{"formula": "CsAgMgTe2", "sg": "P21/c", "xc": "r²SCAN+rVV10", "crystallographic density Dx [g/cm^3]": 5.27, "energy relative to competing phases [meV atom⁻¹]": 58, "cohesive energy [eV/atom]": 3.04}